Y2Sc5Ir3 intermetallic (Cmc2_1) / DFT-r2SCAN / mean Bader atomic volume of yttrium: 17.0 Å^3 / mean Bader atomic volume of scandium: 12.6 Å^3 / mean Bader atomic volume of iridium: 38.9 Å^3
Ba2BiPaS6 (barium bismuth protactinium sulfide) (C2/m) / r2SCAN+rVV10 / mean Bader atomic volume of barium: 28.5 Å^3 / mean Bader atomic volume of bismuth: 20.7 Å^3 / mean Bader atomic volume of protactinium: 18.4 Å^3 / mean Bader atomic volume of sulfur: 31.1 Å^3